1. Hf6PdRhCo2Cu2Al6 [P-6]: r²SCAN mean atomic volume 16 Å³/atom
2. hexagonal SnY2C (10-10) [P63/mmc], 9.3 Å thick layer: PET-OMAD-S (machine-learned potential) surface energy γ 1.2 J m-2
3. monoclinic Au3InSbBi [P21/m]: r²SCAN (remark: doubtful: it includes the strain energy of another functional's geometry) heat of formation 0.0 eV/atom
4. monoclinic TaHf3S2TeSe5 [Pm]: LDA (remark: doubtful: it includes the strain energy of another functional's geometry) heat of formation -1.2 eV/atom
5. InAu2Sb [Pmmn], (100) surface, 4.4 Å film: LDA work function Φ 4.5 eV
6. Bi2SSe2, neutral Se vacancy defect (3-fold site) in a sheet, 35-atom cell, chemical potentials of the pure elements: GAM (remark: doubtful: it includes the strain energy of another functional's geometry) formation energy 1.2 eV
7. rhombohedral AlGa3N2P2 (11-20) [R3m], 3.5 Å thick layer: GGA-PBEsol CBM depth below vacuum 3.4 eV
8. tetragonal SnInRu2 [P4/mmm], neutral Sn vacancy defect, 32-atom cell, chemical potentials of the pure elements: PET-OMat-S (machine-learned potential) formation energy 3.1 eV
9. monoclinic Ni3La4CO7 [C2], middle pair: HSE near-Fermi-level density of states (DOS, window half-width ≈ 0.4 eV) 0.055 states/eV per atom, spin polarization ratio near the Fermi energy 26.43 %, total spin magnetic moment of the cell 7.998 Bohr magnetons, highest spin moment of any atom 1.016 Bohr magnetons
10. cubic CuRhIrSi [F-43m], neutral Ir vacancy defect, 32-atom cell, chemical potentials of the pure elements: AM05 (remark: doubtful: it includes the strain energy of another functional's geometry) formation energy 1.3 eV
11. Sc4As3Se [Cmmm]: HISS near-Fermi-level density of states (DOS, window half-width ≈ 0.4 eV) 0.201 states/eV per atom
12. orthorhombic ZnHg2S3 [Cmc21]: GGA-PBEsol G_H 20.80 GPa, E_VRH 56.45 GPa, Poisson's ratio (Voigt–Reuss–Hill average) 0.357, v_L (polycrystal) 3.719 km/s, v_t (polycrystal) 1.755 km/s
13. trigonal Zn3Cd5S3Se5 [P3m1], Te-for-S substitution (site 1 of 3), 1 in every 9 substituted: r²SCAN ΔE_sub 0.4 eV
14. rhombohedral TaAgCl6 [R-3], neutral Ag vacancy defect, 32-atom host supercell: r²SCAN mean outward relaxation of the nearest neighbours around the defect -0.028 angstrom, largest displacement of a host atom 0.100 angstrom
15. Ti5Sn4 [P63/mcm], neutral Ti vacancy (7-fold site), 36-atom cell, Ti-rich: GGA-PBEsol formation energy 1.4 eV
16. monoclinic Mo3Tb2Si4 (010) [P21/c], 13.7 Å thick layer: GGA-PBEsol work function Φ 3.3 eV
17. monoclinic SnCd2GeP2As2 [C2]: SCAN electron effective mass m* 0.03 m_0
18. Sn3S4Te2 [C2/m]: rVV10 near-Fermi-level density of states (DOS, window half-width ≈ 0.4 eV) 0.233 states/eV per atom, frequency of the highest optical mode at Γ in the computed cell 281.1 cm-1
19. tetragonal IrLaSiN [P4/nmm], Bi-for-Ir substitution, 1 in every 8 substituted: HSE near-Fermi-level density of states (DOS, window half-width ≈ 0.4 eV) 0.264 states/eV per atom
20. rhombohedral MoTi4C4N [R-3m], S-for-N substitution, 1 in every 4 substituted: HSE ΔE_sub 2.6 eV
21. orthorhombic MgAsP [Pna21]: GGA-PBEsol direction-averaged hole mass m_h (harmonic mean) 0.854 m_0, G_H 18.55 GPa, E_VRH 49.55 GPa, energy of mixing ΔE_mix (reference states: MgP2 and MgAs2, both in space group Pna21) 23.45 meV/atom, Poisson's ratio (Voigt–Reuss–Hill average) 0.336, v_L (polycrystal) 5.101 km/s
22. trigonal Ga2MnV3C2 [P3m1], Cr-for-Mn substitution, 1 in every 4 substituted: r²SCAN ΔE_sub 0.2 eV
23. trigonal ZnCd5S4Te2 [P3m1], P-for-Te substitution (site 2 of 2), 1 in every 8 substituted: r2SCAN+rVV10 ΔE_sub 1.0 eV
24. monoclinic calcium peroxide (CaO2) [C2/c], (010) facet, 3.5 Å thick layer: HISS CBM depth below vacuum 1.5 eV